Simulation summary

SnHfSi2O8 in Pmmm, orthorhombic, at the lattice parameters of SnGeSi2O8 by GGA-PBE → calculated band gap 2.3 eV
PtPdTe2 in Pmmm, orthorhombic, uniaxially strained by +1.5% along [001] by WC → calculated band gap 0.0 eV
Ba3Ga3Si2NbO14 in P321, +5.4% shear strain between [1-100] and [0001] by HSE06@PBE → calculated band gap 5.5 eV
GeSi3O8 in Pmmm, orthorhombic, under an applied pressure of 10 GPa by HSE06@PBE → calculated band gap 6.5 eV
GaIn3O6 in R3, rhombohedral, -2.4% biaxial strain in (0001), no Poisson relaxation by GW (G0W0 from PBE) → calculated band gap 3.2 eV
In2SeS in Pmn21, orthorhombic by GLLB-SC → calculated band gap 2.2 eV
Ga3PAs2 in Cm, monoclinic, uniaxially strained by -1.2% along [001] by HSE06@PBE → calculated band gap 1.4 eV
LaKGeO4 in P4/nmm, tetragonal by HSE → calculated band gap 3.2 eV
mixed-valence perovskite AuCsI3, (100) in-plane biaxial strain of -2.4% by HSE06@PBE → calculated band gap 1.0 eV; vs experiment: unstrained AuCsI3 (I4/mmm): band gap = 1.31 eV
Ge2SbBiSe5 in P3m1 by HSE06@PBE → calculated band gap 0.5 eV
YAlO3 in P3m1, trigonal by LDA → calculated band gap 2.9 eV
Pd6GeSi2 in P-6, hexagonal, under an applied pressure of 6 GPa by PW91 → calculated band gap 0.0 eV